{"compound": "the reaction Ni(iPr-amd)2* → Ni(iPr-amd)* + iPr-amd* on Ni/Si-terminated NiSi(111)", "system": "iPr-amd: N,N'-diisopropylacetamidinate", "method": "r²SCAN+rVV10//rev-vdW-DF2", "remark": "the same calculation in rev-vdW-DF2 missed its lab check; the surface itself rearranges; no saddle was found on the path", "energy barrier of the proposed pathway from the adsorbed reactant [eV]": 0.92, "highest energy on the proposed pathway, relative to the vapour-phase reactant [eV]": -2.96}
{"compound": "dissociation of adsorbed BHI2 into adsorbed BHI and I on Mo(110)", "method": "optB88-vdW//rev-vdW-DF2", "remark": "the same calculation in rev-vdW-DF2 missed its lab check; no saddle, as the path falls straight to the products; further bonds break past the saddle", "energy barrier of the proposed pathway from the adsorbed reactant [eV]": 0.08, "highest energy on the proposed pathway, relative to the vapour-phase reactant [eV]": -1.29}
{"compound": "the reaction Ti(N(CH3)2)4* → Ti(N(CH3)2)3* + N(CH3)2* on Si/Ti-terminated C54-TiSi2(131) (axes a < b < c)", "method": "RPBE//rev-vdW-DF2", "remark": "no saddle, as the path falls straight to the products; the reactant is unbound in this method, so this means little; the top lies below the separated reactants or products", "energy barrier of the proposed pathway from the adsorbed reactant [eV]": -0.26}